formula & space group & case & theory & remark & result \\
\hline
4H-carborundum & - & F–Sc defect pair (F$_{C}$–Sc$_{Si}$), 4H polytype, charge -1, spin 1/2, on the hexagonal site of Si and the quasi-cubic site of C, about Cs symmetry, nucleus: F with 1 Si at 1.61 Å and 1 Sc at 2.02 Å, part of the defect, 2.02 Å from the atom with the most spin & r2SCAN on HSE06 geometries & in a test radical the isotropic part was over 25% off the all-electron value & ¹⁹F isotropic hfc constant 97.0 MHz; ¹⁹F axial hyperfine parameter (A∥ − a$_{iso}$)/2 52.3 MHz \\
o-hafnium(IV) oxide & Pca2$_{1}$ & F–Si defect pair (F$_{O}$–Si$_{Hf}$), charge 0, spin 1/2, on the O site with 3 Hf at a mean 2.10 Å, about C1 symmetry, nucleus: F with 2 Hf at 2.07 to 2.17 Å, part of the defect, 2.63 Å from the atom with the most spin & DD-PBE0 on HSE06 geometries & this charge is never the stable one; the electron may be partly the host's own & ¹⁹F isotropic hfc constant 241 MHz; ¹⁹F axial hyperfine parameter (A∥ − a$_{iso}$)/2 29.3 MHz; Voronoi spin population of the atom 0.040 electrons \\